Calculated properties

With hybrid DFT (HSE06), we obtain for the (010) surface of Ag2HgSnS3Te [Cm] (4.1 Å film) an average distance from each atom to its closest neighbor of 2.408 Å, a slab thickness d between the centres of the outermost atoms of 4.224 Å and a minimum interatomic distance of 2.342 Å.

Calculations on the (11-20) surface of LaPdAuAg [R3m] (6.9 Å film) with DFT (r2SCAN) yield an average distance from each atom to its closest neighbor of 2.810 Å, a slab thickness d between the centres of the outermost atoms of 4.756 Å and a minimum interatomic distance of 2.678 Å.

With DFT (r2SCAN), we obtain for a (100)-oriented surface of Ta8V [No. 139] (film 9.7 angstroms in thickness) an average distance from each atom to its closest neighbor of 2.724 Å, a slab thickness d between the centres of the outermost atoms of 7.895 Å and a minimum interatomic distance of 2.634 Å.

With DFT (PBEsol), we obtain for a (11-20)-oriented surface of Fe3Co3Ni [No. 160] (film 3.7 angstroms in thickness) an average distance from each atom to its closest neighbor of 2.315 Å, a slab thickness d between the centres of the outermost atoms of 2.473 Å and a minimum interatomic distance of 2.193 Å.

With DFT (r2SCAN), we obtain for the (110) surface of Ca2PtAu [P4/mmm] (9.9 Å film) an average distance from each atom to its closest neighbor of 2.922 Å, a slab thickness d between the centres of the outermost atoms of 7.636 Å and a minimum interatomic distance of 2.846 Å.

Calculations on a (100)-oriented surface of ordered AlP0.4Sb0.6 [No. 44] (film 8.3 angstroms in thickness) with hybrid DFT (HSE06) yield an average distance from each atom to its closest neighbor of 2.464 Å, a slab thickness d between the centres of the outermost atoms of 7.157 Å and a minimum interatomic distance of 2.325 Å.

Calculations on the (110) surface of TaSe4 [P4/mcc] (12.5 Å film) with DFT (r2SCAN) yield an average distance from each atom to its closest neighbor of 2.500 Å, a slab thickness d between the centres of the outermost atoms of 12.22 Å and a minimum interatomic distance of 2.340 Å.

With DFT (r2SCAN), we obtain for a (11-20)-oriented surface of Sc2ZrO [No. 194] (film 4.7 angstroms in thickness) an average distance from each atom to its closest neighbor of 2.318 Å, a slab thickness d between the centres of the outermost atoms of 3.161 Å and a minimum interatomic distance of 2.037 Å.

With DFT (r2SCAN), we obtain for a (11-20)-oriented surface of Cd2HgSe2Te [No. 156] (film 8.8 angstroms in thickness) an average distance from each atom to its closest neighbor of 2.644 Å, a slab thickness d between the centres of the outermost atoms of 7.663 Å and a minimum interatomic distance of 2.597 Å.

Calculations on a (100)-oriented surface of RhAsP [No. 14] (film 10.9 angstroms in thickness) with DFT (r2SCAN) yield an average distance from each atom to its closest neighbor of 2.292 Å, a slab thickness d between the centres of the outermost atoms of 9.139 Å and a minimum interatomic distance of 2.236 Å.

With hybrid DFT (HSE06), we obtain for a (10-10)-oriented surface of FrRb2Br3 [No. 164] (film 8.6 angstroms in thickness) an average distance from each atom to its closest neighbor of 3.294 Å, a slab thickness d between the centres of the outermost atoms of 7.041 Å and a minimum interatomic distance of 3.210 Å.

Calculations on a (11-20)-oriented surface of MgPt2Zn2Ga2 [No. 166] (film 6.5 angstroms in thickness) with DFT (r2SCAN) yield an average distance from each atom to its closest neighbor of 2.551 Å, a slab thickness d between the centres of the outermost atoms of 5.051 Å and a minimum interatomic distance of 2.443 Å.

Calculations on a slab model of the (001) surface of NiPt (approximately 8 Å thick, with Fe on the outermost Ni sites) with DFT (PBEsol) yield an average distance from each atom to its closest neighbor of 2.607 Å, a z_max − z_min of the atomic positions of 5.701 Å and a first-neighbor distance from a substitutional site to the film's host atoms of 2.607 Å.

Calculations on a (010)-oriented surface of BaAs3 [No. 14] (film 11.7 angstroms in thickness) with DFT (r2SCAN) yield an average distance from each atom to its closest neighbor of 2.645 Å, a slab thickness d between the centres of the outermost atoms of 11.65 Å and a minimum interatomic distance of 2.378 Å.

With hybrid DFT (HSE06), we obtain for the (11-20) surface of CdTiTeO6 [P312] (7.7 Å film) an average distance from each atom to its closest neighbor of 1.894 Å, a slab thickness d between the centres of the outermost atoms of 7.119 Å and a minimum interatomic distance of 1.683 Å.

Calculations on a slab model of the (100) surface of Sc2Ni2In (≈7-Å-thick layer with the outermost Ni substituted by Pd, indices in the ordered crystal's lattice basis) with DFT (PBEsol) yield an average distance from each atom to its closest neighbor of 2.610 Å, a z_max − z_min of the atomic positions of 5.654 Å and a first-neighbor distance from a substitutional site to the film's host atoms of 2.638 Å.